DFT results

## a-Al2O3 slab with 7.2 surface OH per nm², reaction [C2H3O2]* + WF6 → F* + [C2H3O2]WF5* at a full inhibitor layer of acetic acid (bound by AcOH + OH* → C2H3O2* + H2O; 5.4 per nm²), 1.11 nm² cell
r2SCAN+rVV10 results
remark: not checked against measurements; an unconfirmed saddle; one patch of a glass that a learned potential made; other bonds change too; the reference layer relaxed to a lower form; the slab has a lower form
transition-state energy (relative to the separated reactants): 0.79 eV
activation barrier (from the adsorbed state): 1.35 eV

## amorphous SiO2 with 4.1 OH per nm², reaction O-[C3H9Si]* + Ru(EtCp)2 → O-Ru(EtCp)* + [C3H9Si]EtCp (Ru(EtCp)2 = bis(ethylcyclopentadienyl)ruthenium) at a full inhibitor layer of hexamethyldisilazane (bound by SiMe3(NHSiMe3) + H* → SiC3H9* + SiC3H11N; 2.8 per nm²), 1.45 nm² cell
rev-vdW-DF2//r2SCAN+rVV10 results
remark: not checked against measurements; from a constrained structure, not a true saddle; one patch of a glass that a learned potential made; the slab has a lower form
transition-state energy (relative to the separated reactants): 3.64 eV
activation barrier (from the adsorbed state): 4.12 eV

## bare ruthenium(0001), reaction [C4H9S]* + HfCl4 → Cl* + [C4H9S]HfCl3 at a full inhibitor layer of butanethiol (bound by BuSH → C4H9S* + ½ H2; 5.7 per nm²), 1.57 nm² cell
r2SCAN+rVV10 results
remark: not checked against measurements; from a constrained structure, not a true saddle; the top may be a constrained point on the way into the layer
transition-state energy (relative to the separated reactants): 1.92 eV

## amorphous Si3N4 with 4.3 NH2 and 4.3 NH per nm², reaction N-H* + MoCl5 → N-MoCl4* + HCl at a full inhibitor layer of benzotriazole (bound by benzotriazole + NH2* → C6H4N3* + NH3; 3.4 per nm²), less one molecule per cell,, 1.16 nm² cell
r2SCAN+rVV10 results
remark: not checked against measurements; from a constrained structure, not a true saddle; its edge-sharing tetrahedra may be unusually reactive; one patch of a glass that a learned potential made; the products lie above the transition state; the slab has a lower form
transition-state energy (relative to the separated reactants): -0.78 eV
shift of the transition-state energy by the inhibitor (inhibited less uninhibited surface, each at its best site): 0.22 eV

## bare tungsten(110), reaction HfCp(NMe2)3 → C11H22HfN3* + H* (by C-H scission; HfCp(NMe2)3 = (cyclopentadienyl)tris(dimethylamido)hafnium) at a full inhibitor layer of C6H6 (bound by C6H6 → C6H5* + ½ H2; 2.7 per nm²), 1.48 nm² cell
r2SCAN+rVV10 results
remark: not checked against measurements
transition-state energy (relative to the separated reactants): 0.69 eV
activation barrier (from the adsorbed state): 1.60 eV
shift of the transition-state energy by the inhibitor (inhibited less uninhibited surface, each at its best site): 3.90 eV